Simulation summary

According to DFT (LDA), monoclinic Mg2P2O7 (C2/m, monoclinic) (in the unit cell of Mg2As2O7) has a me* of 0.44 m_e. At the mBJ level, monoclinic CdZnW2O8 (P2, monoclinic) shows a me* of 2.86 m_e. At the GLLB-SC level, monoclinic PbSi2N4 (P21/m, monoclinic) shows a me* of 0.41 m_e. According to LAK, rhombohedral KYS2 (R-3m, rhombohedral) (+1.5% uniaxial deformation along [11-20]) (remark: doubtful) has a me* of 0.59 m_e.